compound  symmetry  theory  lattice constant a [Å]  density [g/cm³]  mean distance to the nearest neighbour [Å]  shortest distance from Bi to another atom [Å]
GaBi  Pm-3m  DFT-PBE  3.722  8.976  3.223  3.223